Computed values

Compound  Case  Theory  Remark  Result
interstitial H in amorphous InGaZnO4 of low density (5.53 g/cm³)  168-atom sample no. 4  HISS + transition-state theory with r2SCAN prefactors  a learned potential made the glass; the activation energy is too high, to judge by measurements; corrected for the glass's own relaxation  activation energy for defect diffusion (charge +1, 100–400 °C) 1.61 eV; log10 of the Arrhenius prefactor of the diffusivity in cm²/s for charge +1 between 100 and 400 °C -0.3
hydroxyl-terminated MgO(111) slab with 13.1 bridging OH per nm², modified by substituting F for 1.1 OH per nm²  0.92 nm² cell  r2SCAN+rVV10  -  N_broken (back bonds, per cell) 0
reaction CH3C(CH2)C(CH3)CH3* → dmbd* + H* on Al/Ru-terminated RuAl(110)  dmbd: 2,3-dimethylbutadiene  optB88-vdW//rev-vdW-DF2  not checked against measurements  reaction energy with each species adsorbed separately -0.47 eV
the intermediate in the aqueous cleavage of the Si-H bond of SiH(SiH3)2-H (a cluster model of silicon) by HF  4 further explicit waters, etchant at 1 mol/L, associative path; at this point: adduct  ωB97M-V/SMD//B3LYP-D4  -  Wiberg bond order (WBO) of the silicon–hydrogen bond to the leaving group 0.92; charge of the central Si in Knizia's intrinsic atomic orbital scheme 0.39 e; leaving-hydrogen IAO charge -0.15 e; Wiberg bond order of the new Si–F bond 0.23